DFT results

Task: estimate the r2SCAN+D3(BJ) result for neutral interstitial Ru (Ru_{i}) in Y3Ru3Zn8 (C2/m, no. 12) (28-site supercell).
Answer: DOS within ~0.4 eV of E_F 0.547 states/eV per atom

Task: estimate the SevenNet-l3i5 (machine-learned potential) result for a Ga substitutional on Cd (Ga_{Cd}) (site 3 of 3) in Cd3Hg4ZnS8 (Pm, no. 6) (sublattice concentration 1/6).
Answer: substitutional energy 0.07 eV

Task: estimate the PBEsol+SOC result for a (111)-oriented surface of UGe3 (Pm-3m, no. 221) (7.2 Å thin film).
Answer: WF 4.06 eV

Task: estimate the HSE06 result for a (100)-oriented surface of FePdNi (I4mm, no. 107) (5.2 Å thin film).
Answer: theoretical VBM–CBM gap 0.00 eV